Calculations on the band of the symmetric Hf-C stretch of CH bonded to two C and Hf (mixed with the skeletal bend at N bonded to two C and Hf; skeletal bend at HfH bonded to five C, N and O; 2 modes per cell) at the reacting site after the step O-Hf(C5H5)(NMe2)2* → O-HfH(C5H5)(NMe2)* + MeN=CH2 (earlier: HfCp(NMe2)3 binds at O-H and loses NMe2 as HNMe2) on hydroxylated α-cristobalite SiO2(101) (single silanols, 4.9 OH/nm²) (1.6 nm² cell) with rev-vdW-DF2 (remark: not checked against measurements; the product may have lower forms; less sure, as it couples to atoms that were held) yield an infrared intensity (per cell, field normal to the surface) of 1.7 km/mol. With r²SCAN+rVV10, we obtain for the band of the rock of CH3 bonded to Si (mixed with the antisymmetric Si-C stretch of CH3 bonded to Si; the 4th highest in wavenumber of 4 such; one mode per cell) at the reacting site after the step N-H* + SiMe3(NMe2) → N-SiMe2(NMe2)* + CH4 on β-Si3N4(0001) with 6.0 NH2 and 6.0 NH per nm² (1.5 nm² cell) (remark: not checked against measurements; the product may have lower forms) an infrared intensity (per cell, field normal to the surface) of 0.1 km/mol. Calculations on the band of the Mo-F stretch of F bonded to Mo (mixed with the bend of OH bonded to two Al; the higher in wavenumber of 2 such; one mode per cell) at the reacting site before the step O-H* + O-MoF5* → (O)2MoF4* + HF (earlier: MoF6 binds at O-H and loses F as HF) on hydroxyl-terminated α-Al2O3(0001) (15.3 μ-OH/nm²) (1.4 nm² cell) with rev-vdW-DF2 (remark: not checked against measurements) yield an infrared intensity (per cell, field normal to the surface) of 78 km/mol. Calculations on the band of the N-H stretch of hydrogen-bonded NH bonded to three Al (one mode per cell) at the reacting site after the step N-H* + SiMe3(NMe2) → N-SiMe3* + HNMe2 on (10-10) surface of AlN with one NH2 group bonded to each outermost aluminum and one hydrogen atom to each outermost nitrogen (0.9 nm² cell) with PBEsol (remark: not checked against measurements; the product may have lower forms) yield an infrared intensity (per cell, field normal to the surface) of 31 km/mol.